First-principles data

* amorphous In-Ga-Zn-O (In:Ga:Zn = 2:1:1), O atom (neighbours Ga at 1.84 Å (which has 4 O), In at 2.15 Å (5 O), In at 2.16 Å (6 O); 3.11 Å from the defect) at an O vacancy holding one H (charge -1; as H on metal; the missing O was bonded to 2 In and 1 Ga; nearest metals Ga at 1.5 Å, In at 1.7 Å, In at 2.3 Å, Ga at 3.8 Å and In at 3.9 Å): r²SCAN (remark: such values missed their lab check; a learned potential made the glass; metals trap two of the electrons, and in HSE06 such forms are almost never as stable as charge +1) C_Q(¹⁷O) -4.01 MHz, asymmetry parameter of the nuclear quadrupole interaction 0.77
* amorphous gallium zinc oxide with an atomic Ga:Zn ratio of 2:1, O atom (bonded to 3 Ga; 3.15 Å from the defect) at an O vacancy (charge +2; the missing O was bonded to 3 Ga; nearest metals Ga at 2.2 Å, Ga at 2.2 Å, Ga at 2.8 Å, Ga at 3.3 Å and Zn at 3.4 Å): LAK on r²SCAN geometries (remark: such values missed their lab check; a learned potential made the glass; includes a lasting rearrangement of the glass; the sign means little, as η is near 1) C_Q(¹⁷O) 4.27 MHz
* a-InGaZnO4 at a low density of 4.75 g/cm³, O atom (bonded to 2 In and 1 Ga; 3.50 Å from the defect) at an O vacancy holding one H (charge +1; as H on metal; the missing O was bonded to 2 In and 1 Ga; nearest metals Ga at 1.9 Å, In at 2.4 Å, In at 2.9 Å, Zn at 3.3 Å and Zn at 4.0 Å): LAK on r²SCAN geometries (remark: such values missed their lab check; a learned potential made the glass) C_Q(¹⁷O) 4.47 MHz
* amorphous-phase Ga2O3, O atom (bonded to 4 Ga at 1.85 to 2.06 Å), non-defective cell, melt-quench realization 3: r²SCAN with semicore states (remark: such values missed their lab check; a learned potential made the glass) C_Q(¹⁷O) 3.17 MHz
* amorphous indium zinc oxide with an atomic In:Zn ratio of 2:1, O atom (bonded to 3 In; 3.70 Å from the defect) at an O vacancy holding one H (charge +1; as H on metal; the missing O was bonded to 4 In; nearest metals In at 2.1 Å, In at 2.2 Å, In at 2.6 Å, In at 3.0 Å and In at 3.5 Å): r²SCAN (remark: such values missed their lab check; a learned potential made the glass) C_Q(¹⁷O) 2.34 MHz, asymmetry parameter of the nuclear quadrupole interaction 0.68
* amorphous In-Ga-Zn-O (In:Ga:Zn = 3:1:1), O atom (bonded to 2 In, 1 Ga and 1 Zn; 3.99 Å from the defect) at an O vacancy holding one H (charge +1; as H on metal; the missing O was bonded to 1 In and 3 Zn; nearest metals Zn at 2.0 Å, Zn at 2.1 Å, Zn at 2.4 Å, In at 2.5 Å and In at 3.0 Å): r²SCAN (remark: such values missed their lab check; a learned potential made the glass) C_Q(¹⁷O) 2.24 MHz, asymmetry parameter of the nuclear quadrupole interaction 0.29
* amorphous In-Ga-Zn-O (In:Ga:Zn = 1:1:4), O atom (bonded to 4 Zn; 3.00 Å from the defect) at an O vacancy holding one H (charge -1; as H on metal; the missing O was bonded to 1 Ga and 2 Zn; nearest metals Zn at 1.6 Å, Zn at 1.7 Å, Zn at 2.1 Å, Zn at 2.2 Å and Zn at 3.3 Å): LAK on r²SCAN geometries (remark: such values missed their lab check; a learned potential made the glass; it may ionize in a larger cell; metals trap two of the electrons, and in HSE06 such forms are almost never as stable as charge +1; includes a lasting rearrangement of the glass) C_Q(¹⁷O) -1.73 MHz
* amorphous In-Ga-Zn oxide (In:Ga:Zn = 1:4:1), O atom (bonded to 3 In; 3.97 Å from the defect) at an O vacancy holding two H (charge 0; as two H on metals; the missing O was bonded to 3 Ga; nearest metals Ga at 1.8 Å, Ga at 2.0 Å, Ga at 2.4 Å, Ga at 2.8 Å and Zn at 3.2 Å): LAK on r²SCAN geometries (remark: such values missed their lab check; a learned potential made the glass) C_Q(¹⁷O) 5.91 MHz
* amorphous In-Ga-Zn-O (In:Ga:Zn = 3:1:2), O atom (bonded to 2 In and 2 Zn at 2.00 to 2.16 Å), non-defective cell, melt-quench realization 1: r²SCAN (remark: such values missed their lab check; a learned potential made the glass) C_Q(¹⁷O) -1.07 MHz, asymmetry parameter of the nuclear quadrupole interaction 0.81
* amorphous In-Ga-Zn oxide (In:Ga:Zn = 1:3:2), O atom (bonded to 1 In, 1 Ga and 1 Zn at 1.82 to 2.17 Å), defect-free, quenched sample 2: r²SCAN with semicore states (remark: such values missed their lab check; a learned potential made the glass) C_Q(¹⁷O) 4.95 MHz
* amorphous-phase In2O3, O atom (bonded to 3 In; 2.41 Å from the defect) at an O vacancy (charge 0; the missing O was bonded to 4 In; nearest metals In at 1.8 Å, In at 2.2 Å, In at 2.9 Å, In at 3.0 Å and In at 3.1 Å): LAK on r²SCAN geometries (remark: such values missed their lab check; a learned potential made the glass; it may ionize in a larger cell; includes a lasting rearrangement of the glass) C_Q(¹⁷O) 5.85 MHz
* amorphous In-Ga-Zn-O (In:Ga:Zn = 2:2:1), O atom (bonded to 2 In and 1 Zn; 3.60 Å from the defect) at interstitial H (charge -1; as H on metal; nearest metals In at 1.9 Å, In at 2.0 Å, In at 2.8 Å, In at 3.1 Å and In at 3.4 Å): LAK on r²SCAN geometries (remark: such values missed their lab check; a learned potential made the glass; usually not the lowest form at this charge) C_Q(¹⁷O) 6.03 MHz